Calculated properties

With DFT-r2SCAN, we obtain for Ca1 Ga6 Zn1 in P4/mmm a distance between nearest gallium atoms of 2.43 Å, a NN Zn–Ga separation of 2.60 Å and a NN Ca–Ga separation of 3.35 Å.

Calculations on Ca1 Cl1 Cu1 O3 Sm1 in P4/nmm with r2SCAN+U yield a NN Cu–O separation of 1.95 Å, a NN Sm–O separation of 2.29 Å, a NN Ca–O separation of 2.47 Å and a NN Cu–Cl separation of 2.71 Å.

With DFT-r2SCAN, we obtain for La1 Pd1 Rh1 Y1 in Amm2 a NN La–Rh separation of 2.71 Å, a NN Rh–Pd separation of 2.95 Å and a NN Y–Pd separation of 2.97 Å.

Calculations on In5 Ir1 Pu1 in P4/mmm with DFT-r2SCAN yield a NN Ir–In separation of 2.76 Å, a distance between nearest indium atoms of 2.97 Å and a NN Pu–In separation of 3.25 Å.